Relaxed structures from a DFT study of an O vacancy near the interface of ZrO2/SiO2 on Si(001)

They can include metastable forms and reference structures, such as a clean host or a free molecule. Learned potentials proposed many of the starting structures, and made any amorphous part.

A periodic cell (H8O259Si244Zr66, charge +1, net moment 1 μB), relaxed in HSE06:
577
Lattice="10.8885 10.8885 0 -10.8885 10.8885 0 1.0815 -0.3679 38.1182" pbc="T T T"
O -2.581 8.075 0.227
O -8.038 13.591 0.17
O 2.855 13.581 0.164
O -2.568 18.99 0.228
Si -1.445 9.232 0.309
Si -6.863 14.714 0.319
Si 4.027 14.71 0.308
Si -1.423 20.141 0.299
Si 1.591 1.705 0.44
Si 4.044 9.296 0.419
Si 1.594 12.585 0.431
Si 2.005 17.919 0.396
Si -3.706 6.944 0.533
Si 1.95 6.982 0.463
Si -6.788 9.368 0.459
Si -3.677 17.842 0.523
Si -1.721 3.551 0.646
Si -3.386 12.665 0.604
Si 7.498 12.661 0.594
Si -1.713 14.437 0.645
Si 0.217 8.123 1.61
Si -8.067 10.921 1.65
Si 2.811 10.89 1.624
Si 0.243 19.013 1.574
Si -2.422 10.879 1.746
Si 8.468 10.883 1.741
Si -5.223 13.646 1.689
Si 5.662 13.637 1.682
Si 3.02 16.321 1.737
Si -2.596 5.357 1.833
Si 3.026 5.419 1.778
Si -5.265 8.17 1.783
Si 5.612 8.155 1.754
Si -2.577 16.252 1.828
Si 0.094 2.735 1.877
Si 0.102 13.62 1.872
Si -1.127 6.762 3.043
Si -9.366 9.512 3.027
Si 1.517 9.511 3.037
Si -6.626 12.245 3.009
Si 4.259 12.223 2.987
Si -1.104 17.661 3.023
Si 1.546 4.122 3.109
Si -3.867 9.547 3.082
Si 7.011 9.545 3.058
Si 1.553 15.02 3.088
Si -1.116 1.27 3.216
Si -3.98 4.077 3.187
Si -6.559 6.773 3.154
Si 4.34 6.775 3.164
Si -1.111 12.157 3.214
Si -3.969 14.977 3.183
Si -2.499 8.142 4.409
Si -7.985 8.168 4.412
Si 2.905 8.167 4.416
Si -5.268 10.896 4.415
Si 5.618 10.889 4.405
Si -7.968 13.6 4.414
Si 2.92 13.595 4.391
Si -2.497 19.031 4.387
Si -2.549 2.685 4.463
Si 0.202 5.461 4.475
Si -10.643 10.814 4.52
Si 0.245 10.817 4.527
Si -2.545 13.575 4.459
Si 0.209 16.352 4.464
Si -5.258 5.441 4.563
Si -5.247 16.331 4.569
Si -1.168 4.066 5.804
Si 4.244 4.059 5.832
Si -3.847 6.81 5.835
Si 1.559 6.822 5.809
Si -6.613 9.521 5.788
Si -1.162 9.476 5.826
Si 4.277 9.522 5.789
Si -9.293 12.234 5.818
Si -3.913 12.233 5.805
Si 1.598 12.24 5.813
Si 6.971 12.227 5.802
Si 4.24 14.94 5.823
Si -1.162 14.959 5.796
Si -3.836 17.704 5.831
Si 1.56 17.711 5.805
Si -1.166 20.363 5.815
Si -2.533 10.868 7.141
Si 8.354 10.865 7.137
Si 0.205 2.707 7.161
Si -2.506 5.428 7.193
Si 2.904 5.453 7.164
Si 0.2 8.139 7.194
Si -5.238 8.171 7.166
Si 5.655 8.172 7.164
Si -7.945 10.884 7.189
Si 2.944 10.888 7.186
Si -5.257 13.598 7.168
Si 0.207 13.599 7.157
Si 5.629 13.595 7.163
Si -2.5 16.318 7.19
Si 2.902 16.337 7.158
Si 0.196 19.026 7.187
Si -1.182 1.342 8.5
Si -3.899 4.061 8.523
Si 1.553 4.096 8.517
Si -6.604 6.788 8.515
Si 4.288 6.793 8.517
Si -9.328 9.508 8.523
Si -3.87 9.529 8.528
Si 1.564 9.512 8.525
Si 7.02 9.529 8.528
Si -1.179 12.234 8.5
Si -3.895 14.953 8.524
Si 1.552 14.986 8.517
Si -1.153 6.789 8.564
Si -6.582 12.248 8.551
Si 4.306 12.249 8.551
Si -1.151 17.677 8.564
Si 2.947 2.768 9.864
Si 0.205 5.426 9.913
Si 5.643 5.431 9.887
Si -7.945 8.162 9.884
Si -2.529 8.163 9.905
Si 2.947 8.166 9.885
Si 8.36 8.161 9.906
Si -5.2 10.895 9.898
Si 0.163 10.854 9.854
Si 5.688 10.896 9.898
Si 11.049 10.851 9.853
Si -2.545 13.581 9.882
Si 8.341 13.579 9.881
Si 2.946 13.657 9.864
Si 0.205 16.315 9.914
Si 5.64 16.317 9.887
Si 1.554 1.363 11.097
Si 1.554 12.253 11.1
Si -1.209 4.07 11.221
Si -3.908 6.802 11.243
Si 1.581 6.807 11.244
Si 6.981 6.801 11.247
Si -6.54 9.516 11.225
Si 4.35 9.519 11.227
Si -1.209 14.959 11.225
Si 1.58 17.694 11.248
Si 4.31 4.091 11.297
Si -1.189 9.526 11.29
Si 9.7 9.524 11.291
Si -3.867 12.233 11.314
Si 7.021 12.232 11.315
Si 4.309 14.98 11.298
Si -7.926 10.96 12.426
Si 2.963 10.962 12.429
Si 0.169 2.641 12.458
Si 0.169 13.53 12.462
Si -2.555 5.454 12.597
Si 2.963 5.506 12.633
Si 0.216 8.164 12.603
Si -2.556 16.34 12.602
Si 2.962 16.393 12.637
Si 0.215 19.05 12.606
Si -5.211 8.165 12.662
Si 5.678 8.167 12.663
Si -2.561 10.838 12.725
Si 8.327 10.838 12.726
Si -5.216 13.607 12.685
Si 5.672 13.607 12.684
Si 1.527 4.033 13.73
Si 1.526 14.921 13.736
Si -9.226 9.594 13.771
Si 1.663 9.595 13.771
Si -1.163 6.809 13.953
Si -6.616 12.192 13.952
Si -1.108 12.201 13.958
Si 4.273 12.194 13.956
Si 9.781 12.202 13.955
Si 7.008 15.004 14.046
Si -1.164 17.696 13.958
Si -6.638 6.908 14.084
Si 4.249 6.91 14.081
Si -3.882 15.001 14.054
Si -3.887 9.467 14.177
Si 7.002 9.468 14.179
Si 2.618 2.513 15.093
Si 0.041 5.173 15.086
Si 2.618 13.401 15.099
Si 0.039 16.059 15.091
Si 0.561 0.18 15.188
Si -2.167 2.966 15.21
Si -7.611 8.769 15.243
Si 3.277 8.77 15.244
Si 0.56 11.068 15.189
Si -2.169 13.849 15.218
Si -5.03 5.757 15.349
Si 5.855 5.76 15.349
Si -5.794 10.394 15.252
Si 5.095 10.393 15.254
Si -2.647 7.838 15.497
Si 8.241 7.838 15.5
O 1.56 1.391 15.629
O 1.56 12.278 15.632
O -1.052 4.08 15.69
O -1.054 14.966 15.696
O -3.823 6.756 15.799
O 7.063 6.757 15.8
H 0.824 5.797 16.175
H 0.821 16.683 16.181
O 3.043 3.327 16.436
O 3.043 14.211 16.444
O 8.164 13.102 16.549
O 0.321 10.25 16.594
O -2.719 13.092 16.559
O 0.322 21.139 16.593
O 2.5 8.658 16.717
H -5.515 10.821 16.654
H 5.373 10.82 16.656
O 2.5 19.547 16.717
O 5.133 5.397 16.765
O 5.145 16.272 16.765
O -1.977 8.097 16.986
O -1.98 18.986 16.991
Si 1.296 9.37 17.562
Si 1.296 20.258 17.561
Si 2.586 3.393 17.983
O -0.844 5.939 18.041
Si 2.586 14.283 17.991
O -4.408 14.44 17.971
O 6.476 14.424 17.993
O -0.847 16.827 18.045
O 1.073 4.007 18.12
Si -3.017 13.621 18.055
Si 7.876 13.617 18.05
O 1.073 14.896 18.124
Si 5.316 4.65 18.172
Si -1.093 7.527 18.232
Si 5.32 15.534 18.179
Si -1.093 18.416 18.234
O 0.345 8.263 18.256
O 0.345 19.15 18.254
O -1.656 3.501 18.528
O -1.658 14.389 18.533
O -8.239 12.802 18.602
O 2.648 12.806 18.617
O 3.827 4.208 18.665
Si -0.381 4.518 18.681
O -8.916 10.269 18.726
O 1.976 10.27 18.724
O 3.827 15.1 18.67
Si -0.383 15.406 18.684
O -3.391 12.411 19.034
O 7.525 12.388 19.012
O -4.953 5.578 19.356
O 5.926 5.577 19.357
Si -8.831 11.657 19.552
Si 2.056 11.654 19.559
O -1.854 7.775 19.674
O -1.849 18.668 19.679
O 0.555 1.258 19.946
O 6.662 10.116 20.044
O 0.553 12.138 19.954
O -4.24 10.123 20.051
O -0.171 4.748 20.261
Si -3.353 11.469 20.327
Si 7.548 11.463 20.316
O -0.174 15.637 20.264
O -1.771 11.146 20.551
O 9.126 11.146 20.567
Si -4.511 5.215 20.871
O -7.955 11.499 20.9
O 2.93 11.491 20.908
Si -4.522 16.098 20.871
Si -0.484 1.04 21.136
Si -0.496 11.921 21.135
O -3.062 4.576 21.162
O -3.072 15.464 21.161
Si -1.679 8.016 21.271
Si -1.683 18.903 21.278
Zr -4.905 8.829 21.362
Zr 5.982 8.827 21.351
O -5.604 15.06 21.521
O 5.289 15.069 21.518
O -4.532 6.681 21.58
O 6.344 6.675 21.582
O -0.506 8.968 21.665
O -3.823 12.139 21.713
O 7.059 12.147 21.69
O -0.524 19.863 21.689
O 3.267 5.784 21.775
O 3.261 16.676 21.768
Zr -1.16 4.49 21.878
Zr -1.17 15.37 21.874
O -0.842 2.428 21.961
O -6.745 8.262 21.979
O 4.147 8.259 22.011
O -0.854 13.31 21.957
O -1.555 6.613 22.132
O -3.029 8.59 22.076
O 7.847 8.583 22.074
O -1.561 17.496 22.131
O 2.849 3.181 22.241
O 2.857 14.07 22.238
Si 3.9 4.387 22.288
O 1.556 7.7 22.266
Si 3.902 15.282 22.279
O 1.554 18.598 22.261
O 0.2 0.311 22.417
O 0.169 11.188 22.424
Si 3.023 7.201 22.491
Si 3.023 18.099 22.477
O 5.393 10.303 22.642
O -5.486 10.296 22.664
Zr -7.757 11.948 22.811
Zr 3.137 11.945 22.817
O 0.398 4.822 23.241
Zr 0.696 9.247 23.211
O 0.394 15.707 23.227
Zr 0.7 20.143 23.214
Zr -3.303 6.66 23.398
O -8.288 9.991 23.373
O 2.59 9.987 23.372
Zr -3.314 17.532 23.393
Zr -4.305 11.777 23.606
Zr 6.582 11.785 23.581
O -6.016 12.838 23.668
O 4.883 12.852 23.662
O 1.617 1.847 23.836
O 1.608 12.732 23.816
O 3.866 4.603 23.945
O -4.413 5.048 23.943
O 3.866 15.501 23.935
Zr -0.442 1.575 24.044
O -2.028 4.906 24.027
Zr -0.451 12.457 24.041
O -2.033 15.788 24.021
O -4.421 15.923 23.953
O -4.998 7.64 24.144
O -2.47 12.915 24.102
O 8.42 12.917 24.088
O 3.351 18.119 24.144
O 3.348 7.217 24.157
O 5.889 7.629 24.155
Zr -6.442 9.232 24.232
Zr 4.45 9.221 24.212
Zr 1.857 14.744 24.242
Zr 1.856 3.858 24.26
Zr -0.459 6.057 24.829
O 0.579 7.862 24.784
O 10.652 10.657 24.846
Zr -0.457 16.942 24.807
O 0.578 18.754 24.782
O -2.163 7.473 24.874
O -0.245 10.653 24.854
O -2.16 18.357 24.854
O -4.648 10.19 24.991
O 6.245 10.192 24.956
Zr 5.036 5.952 25.114
Zr -3.368 14.536 25.149
Zr 7.526 14.542 25.136
Zr 5.037 16.849 25.097
O -7.167 11.224 25.212
O 3.721 11.235 25.183
O 0.119 3.096 25.364
O 0.117 13.986 25.352
O 1.381 16.396 25.545
O 1.38 5.51 25.566
O -4.312 12.608 25.621
O 6.587 12.6 25.616
Zr -6.353 13.105 25.813
Zr 4.541 13.12 25.806
O 2.717 3.054 26.013
O 2.718 13.934 25.988
Zr 2.146 7.34 26.14
O -7.171 8.784 26.141
O 3.714 8.792 26.128
O -5.291 14.928 26.081
O 5.602 14.929 26.057
Zr 2.146 18.228 26.129
O -4.185 6.308 26.456
O 6.711 6.3 26.456
O -2.274 9.794 26.638
O 8.624 9.8 26.613
O 3.758 16.936 26.633
O -1.101 6.037 26.711
O 3.761 6.056 26.657
O -1.1 16.917 26.692
Zr 6.848 10.72 26.811
Zr -2.578 7.612 26.881
Zr 8.327 7.604 26.853
Zr -0.356 10.454 26.914
Zr 10.542 10.454 26.911
Zr -4.068 10.686 26.866
O 1.487 0.814 27.015
O -2.891 3.778 27.04
O 1.29 9.158 27.01
Zr -7.844 10.489 27.041
Zr 3.04 10.503 27.002
O 1.477 11.704 27.002
O 1.299 20.047 27.01
O -2.889 14.664 27.054
O -0.944 1.491 27.173
O -0.943 12.381 27.182
Zr 0.942 13.648 27.245
Zr 0.953 2.758 27.264
O -6.168 11.825 27.474
O 4.722 11.818 27.455
O 6.501 8.883 27.636
O -4.387 8.872 27.703
Zr -4.377 4.949 28.013
Zr -4.374 15.824 28.021
O -0.901 7.968 28.148
O -0.896 18.86 28.121
O 1.906 6.906 28.203
O 1.899 17.785 28.184
O -0.489 3.956 28.332
O -3.618 12.06 28.31
O 7.268 12.057 28.303
O -0.486 14.841 28.336
O 2.256 14.679 28.445
Zr -1.986 2.521 28.541
O 2.252 3.811 28.478
Zr -1.989 13.405 28.555
O -5.971 14.613 28.64
O 4.922 14.592 28.599
Zr 3.364 16.392 28.632
Zr 3.374 5.507 28.659
O -2.851 6.208 28.677
O -2.849 17.106 28.67
Zr -0.922 5.903 28.882
Zr -0.918 16.796 28.868
O -5.679 6.427 28.983
O 5.224 6.448 28.984
O -8.079 9.704 29.027
O 2.798 9.727 29.001
O -0.255 10.358 29.033
O 10.635 10.363 29.017
Zr 0.838 8.54 29.13
Zr 0.844 19.434 29.125
Zr 5.619 12.817 29.33
Zr 5.832 8.378 29.438
Zr -5.279 12.795 29.355
O 0.9 1.912 29.539
Zr -5.102 8.358 29.544
O 0.905 12.784 29.558
O -3.58 14.367 29.574
O 7.305 14.371 29.558
O -5.474 10.527 29.816
O 5.399 10.495 29.818
O -7.158 12.43 30.045
O 3.732 12.428 30.015
O 0.162 6.985 30.277
O 0.165 17.87 30.252
Zr 2.351 2.991 30.365
O -1.636 12.755 30.445
O 9.249 12.768 30.432
Zr 2.348 13.897 30.351
O 7.411 8.298 30.49
O 2.87 16.019 30.516
O 2.881 5.173 30.561
O -3.503 8.234 30.561
Zr 3.585 10.439 30.626
Zr -7.27 10.387 30.684
Zr 0 11.391 30.756
Zr 10.89 11.393 30.751
O -1.326 4.653 30.941
O -1.342 15.538 30.946
O 4.4 8.446 30.972
O 0.93 20.275 31.043
O -6.438 8.517 31.076
O 0.962 9.371 31.057
O -5.031 13.39 31.432
O 5.855 13.403 31.407
Zr -2.961 14.146 31.581
Zr 7.926 14.149 31.568
O 1.948 0.89 31.779
O 1.999 11.719 31.787
O 1.079 3.708 31.868
O 1.073 14.588 31.851
Si -3.187 8.43 32.13
Si 7.741 8.447 32.061
O 3.546 3.444 32.234
Si -0.296 4.513 32.162
O 3.531 14.298 32.214
Si -0.294 15.401 32.156
O -3.806 4.948 32.269
Zr 0.258 7.911 32.332
O -3.855 15.82 32.289
Zr 0.295 18.798 32.327
O -1.714 7.893 32.39
O 9.869 10.98 32.442
O 2.428 18.129 32.438
O -1.704 18.766 32.35
O 2.461 7.239 32.544
O -3.436 9.972 32.517
O 7.452 9.969 32.492
O -1.004 10.959 32.458
Zr 2.54 16.097 32.643
Zr 2.513 5.193 32.668
Si -6.048 13.507 32.701
Si 4.845 13.512 32.685
O 0.368 5.847 32.781
O 6.522 7.594 32.837
Zr 4.201 8 32.847
O -3.042 12.61 32.81
O 7.826 12.614 32.803
O 0.36 16.734 32.775
O 3.302 9.835 32.915
O -7.687 9.868 32.878
O -4.365 7.597 32.956
Si -2.47 11.143 33.117
Si 8.406 11.149 33.104
O -6.649 12.04 33.064
O 4.285 12.03 33.063
O 4.737 16.853 33.129
Zr -6.807 7.992 33.158
Si -8.154 11.39 33.167
Si 2.795 11.366 33.177
O -1.086 3.615 33.288
Si -4.511 5.947 33.288
O 4.756 6.037 33.309
Si 6.414 5.969 33.318
O -1.086 14.501 33.285
O 5.431 14.212 34.035
O -5.46 14.204 34.053
O 0.301 19.626 34.127
O 0.311 8.645 34.178
O 1.909 0.8 34.487
O 1.955 11.649 34.49
O 2.379 5.15 34.646
O 2.441 16.122 34.597
O -3.738 5.824 34.715
O -2.611 10.974 34.737
O 8.256 10.961 34.722
O -3.644 16.798 34.7
Si -0.901 3.441 34.946
Si -0.878 14.328 34.938
O 3.444 18.515 35.007
O 0.621 2.888 35.307
O 0.638 13.748 35.278
O -1.709 7.463 35.443
O 8.801 13.382 35.445
O 3.486 2.521 35.532
O -1.29 4.906 35.499
O -2.083 13.405 35.452
O 3.491 13.411 35.516
O -1.222 15.802 35.496
O -1.595 18.363 35.456
Si 1.954 1.941 35.649
Si -0.207 8.096 35.597
Si 1.97 12.815 35.636
Si -5.778 13.672 35.579
Si 5.115 13.676 35.562
Si 2.464 17.36 35.637
Si -0.111 19.049 35.572
Si -2.452 6.041 35.692
O -4.674 12.463 35.708
O 6.205 12.454 35.689
Si -2.356 16.96 35.692
Si 2.263 6.292 35.768
Si -3.062 12.142 35.76
Si 7.814 12.127 35.751
O 0.968 17.903 35.917
O 0.778 6.868 36
O -0.099 9.177 36.825
O -5.465 14.67 36.831
O 5.433 14.659 36.822
O -0.07 20.111 36.824
O 1.875 1.231 37.1
O 1.884 12.109 37.089
O 2.878 16.78 37.093
O 2.7 5.742 37.227
O -3.061 5.976 37.19
O -3.004 16.876 37.172
H 5.756 9.49 37.311
O -2.727 11.681 37.257
O 8.144 11.669 37.251
H -0.171 3.613 37.432
H -5.055 9.573 37.369
H -0.164 14.484 37.425
O 4.046 7.785 38.036
O -6.789 7.871 38.095
